compound & system & method & remark & result \\
\hline
a-InZnO (In:Zn = 1:2) & O atom (bonded to 2 In and 2 Zn; 2.67 Å from the defect) at interstitial H (charge -1; as H on metal; nearest metals Zn at 1.7 Å, In at 2.0 Å, Zn at 2.7 Å, In at 2.8 Å and Zn at 2.9 Å) & r²SCAN & such values missed their lab check; a learned potential made the glass; usually not the lowest form at this charge; includes a lasting rearrangement of the glass & quadrupole coupling C_Q of ¹⁷O -3.96 MHz; field-gradient asymmetry η 0.34 \\
amorphous oxide with a metal composition of In:Ga:Zn = 2:1:1 & O atom (of a hydroxyl; neighbours Ga at 1.88 Å (which has 4 O), Ga at 1.92 Å (5 O); H at 0.981 Å; 0.98 Å from the defect) at interstitial H (charge +1; as a hydroxyl; nearest metals Ga at 2.4 Å, Ga at 2.6 Å, Ga at 2.8 Å, In at 3.1 Å and Zn at 3.1 Å) & HSE06 on r2SCAN geometries & such values missed their lab check; a learned potential made the glass; the sign means little, as η is near 1 & quadrupole coupling C_Q of ¹⁷O 7.54 MHz; field-gradient asymmetry η 0.81 \\
amorphous In-Zn oxide (In:Zn = 2:1) & O atom (bonded to 4 In; 3.05 Å from the defect) at an O vacancy holding two H (charge 0; as two H on metals; the missing O was bonded to 3 In and 1 Zn; nearest metals In at 2.0 Å, In at 2.1 Å, In at 2.4 Å, Zn at 2.7 Å and In at 3.3 Å) & HSE06 on r2SCAN geometries & such values missed their lab check; a learned potential made the glass & quadrupole coupling C_Q of ¹⁷O 2.78 MHz \\
amorphous Ga-Zn oxide (Ga:Zn = 1:2) & O atom (bonded to 1 Ga and 3 Zn; 2.62 Å from the defect) at interstitial H (charge -1; as H on metal; nearest metals Zn at 1.6 Å, Zn at 2.0 Å, Zn at 2.7 Å, Zn at 2.9 Å and Zn at 3.0 Å) & LAK on r2SCAN geometries & such values missed their lab check; a learned potential made the glass; usually not the lowest form at this charge; includes a lasting rearrangement of the glass & quadrupole coupling C_Q of ¹⁷O -2.32 MHz \\
a-GaZnO (Ga:Zn = 1:1) & O atom (bonded to 2 Ga and 2 Zn; to 1 Ga and 2 Zn without the defect; 3.81 Å from the defect) at interstitial H (charge -1; as a hydroxyl; nearest metals Zn at 2.2 Å, Zn at 2.4 Å, Ga at 2.5 Å, Ga at 3.0 Å and Ga at 3.0 Å) & r²SCAN & such values missed their lab check; a learned potential made the glass; metals trap two of the electrons; includes a lasting rearrangement of the glass & quadrupole coupling C_Q of ¹⁷O -1.97 MHz; field-gradient asymmetry η 0.38 \\
a-InZnO (In:Zn = 1:1) & O atom (bonded to 2 In and 2 Zn; 2.89 Å from the defect) at interstitial H (charge -1; as a hydroxyl; nearest metals In at 2.6 Å, Zn at 2.6 Å, In at 2.6 Å, In at 2.9 Å and Zn at 2.9 Å) & LAK on r2SCAN geometries & such values missed their lab check; a learned potential made the glass; metals trap two of the electrons, and in HSE06 such forms are almost never as stable as charge +1; includes a lasting rearrangement of the glass & quadrupole coupling C_Q of ¹⁷O -2.05 MHz \\
amorphous In-Ga-Zn oxide (In:Ga:Zn = 2:3:1) & O atom (bonded to 1 In, 2 Ga and 1 Zn at 1.92 to 2.28 Å), defect-free, quenched sample 6 & r2SCAN with semicore states & such values missed their lab check; a learned potential made the glass & quadrupole coupling C_Q of ¹⁷O 2.61 MHz \\
a-InGaO (In:Ga = 1:5) & O atom (bonded to 3 Ga; 3.36 Å from the defect) at an O vacancy holding one H (charge -1; as H on metal; the missing O was bonded to 1 In and 2 Ga; nearest metals In at 1.9 Å, Ga at 2.0 Å, Ga at 2.8 Å, Ga at 3.5 Å and Ga at 3.6 Å) & r²SCAN & such values missed their lab check; a learned potential made the glass; it may ionize in a larger cell; metals trap two of the electrons, and in HSE06 such forms are almost never as stable as charge +1 & quadrupole coupling C_Q of ¹⁷O 5.03 MHz; field-gradient asymmetry η 0.58 \\
amorphous In-Ga oxide (In:Ga = 2:1) & O atom (bonded to 4 In at 2.17 to 2.22 Å), defect-free, quenched sample 5 & LAK on r2SCAN geometries & such values missed their lab check; a learned potential made the glass; the sign means little, as η is near 1 & quadrupole coupling C_Q of ¹⁷O 1.12 MHz \\
a-InGaO (In:Ga = 1:2) & O atom (bonded to 1 In and 2 Ga; 3.34 Å from the defect) at an O vacancy (charge 0; the missing O was bonded to 1 In and 3 Ga; nearest metals Ga at 1.6 Å, Ga at 1.7 Å, Ga at 2.3 Å, In at 2.7 Å and Ga at 3.2 Å) & r²SCAN & such values missed their lab check; a learned potential made the glass & quadrupole coupling C_Q of ¹⁷O 5.73 MHz; field-gradient asymmetry η 0.23 \\
amorphous In-Zn oxide (In:Zn = 1:5) & O atom (bonded to 1 In and 2 Zn at 1.94 to 2.15 Å), defect-free, quenched sample 5 & LAK on r2SCAN geometries & such values missed their lab check; a learned potential made the glass & quadrupole coupling C_Q of ¹⁷O 2.24 MHz \\
amorphous Ga-Zn oxide (Ga:Zn = 1:5) & O atom (bonded to 1 Ga and 3 Zn at 1.90 to 2.05 Å), defect-free, quenched sample 5 & LAK on r2SCAN geometries & such values missed their lab check; a learned potential made the glass & quadrupole coupling C_Q of ¹⁷O -1.61 MHz \\
amorphous oxide with a metal composition of In:Ga:Zn = 3:2:1 & O atom (bonded to 1 In and 2 Ga; 3.23 Å from the defect) at an O vacancy holding one H (charge -1; as H on metal; the missing O was bonded to 2 In, 1 Ga and 1 Zn; nearest metals Ga at 2.1 Å, In at 2.1 Å, Zn at 2.5 Å, In at 2.5 Å and In at 3.6 Å) & HSE06 on r2SCAN geometries & such values missed their lab check; a learned potential made the glass; metals trap two of the electrons, and in HSE06 such forms are almost never as stable as charge +1; includes a lasting rearrangement of the glass; the sign means little, as η is near 1 & quadrupole coupling C_Q of ¹⁷O 4.00 MHz \\
a-GaZnO (Ga:Zn = 5:1) & O atom (bonded to 3 Ga; 2.48 Å from the defect) at interstitial H (charge -1; as H on metal; nearest metals Zn at 1.6 Å, Ga at 1.8 Å, Ga at 2.7 Å, Ga at 2.8 Å and Ga at 2.8 Å) & r²SCAN & such values missed their lab check; a learned potential made the glass; usually not the lowest form at this charge & quadrupole coupling C_Q of ¹⁷O 6.63 MHz; field-gradient asymmetry η 0.50 \\
amorphous In-Ga-Zn oxide (In:Ga:Zn = 2:1:3) & O atom (bonded to 3 In and 1 Zn; 2.90 Å from the defect) at interstitial H (charge -1; as a hydroxyl; nearest metals Zn at 2.4 Å, Ga at 2.4 Å, In at 2.6 Å, In at 2.8 Å and Zn at 3.0 Å) & HSE06 on r2SCAN geometries & such values missed their lab check; a learned potential made the glass; metals trap two of the electrons, and in HSE06 such forms are almost never as stable as charge +1 & quadrupole coupling C_Q of ¹⁷O 3.01 MHz \\
amorphous oxide with a metal composition of In:Ga:Zn = 5:1:3 & O atom (bonded to 2 In and 2 Zn; 3.03 Å from the defect) at an O vacancy holding one H (charge +1; as H on metal; the missing O was bonded to 2 In and 2 Zn; nearest metals Zn at 1.9 Å, Zn at 2.0 Å, In at 2.2 Å, In at 2.4 Å and Ga at 3.3 Å) & LAK on r2SCAN geometries & such values missed their lab check; a learned potential made the glass & quadrupole coupling C_Q of ¹⁷O 2.32 MHz \\